When an m-HfO2 (001) slab in vacuum (P21/c, 6 cation layers) (2×1 cell, bare, doped with 2 N for O and 1 O vacancy per 53 Å² cell, dopants in the second cation layer) is calculated with r²SCAN+rVV10 (remark: not checked against measurements), the average change in the vectors between bonded atoms far from any dopant is 0.03 Å.